Calculated properties

With DFT (r2SCAN), we obtain for F in an interstitial position in 4H-SiC (4H polytype, charge -1, C3v symmetry, local vibrational mode: the 2nd highest of 2 found about its light atoms, mostly of atoms other than the defect's F, 2-fold degenerate, in a phonon gap) (remark: further local modes may be missing) a greater of the fractional contributions to the mode kinetic energy from the 2 C neighbours 2.26 Å away from the F of the defect of 0.24, a fractional contribution to the mode kinetic energy from a C neighbour 2.27 Å away from the F of the defect of 0.21, a squared amplitude of the normalised mass-weighted eigenvector on a C atom 2.26 Å from the defect F, smaller of 2 such values of 0.19, a fractional contribution to the mode kinetic energy from a Si neighbour 1.86 Å away from the F of the defect of 0.02, a greater of the fractional contributions to the mode kinetic energy from the 2 Si neighbours 1.87 Å away from the F of the defect of 0.02 and a squared amplitude of the normalised mass-weighted eigenvector on a Si atom 1.87 Å from the defect F, smaller of 2 such values of 0.02.
Calculations on interstitial C next to interstitial H in diamond cubic Si (space group Fd-3m) (charge +1, Cs symmetry, local vibrational mode: the 2nd highest of 7, a bend or wag of H across its bond to C) with DFT (r2SCAN) yield a fractional contribution of the defect's hydrogen atom to the kinetic energy of the mode of 0.94, a fractional contribution of the defect's carbon atom to the kinetic energy of the mode of 0.06 and a vibration angle of the defect's H atom from a ⟨110⟩ direction of 0 degrees.